Computed values

formula, symmetry, system, theory, calculated E_g^dir [eV]
hexagonal MgWN₂, P6₃/mmc, -, GW (G0W0 from HSE06), 2.557
trigonal La₂STeH₂, P3̄m1, +3% uniaxial strain along [1-100], GW (G0W0 from r²SCAN), 2.911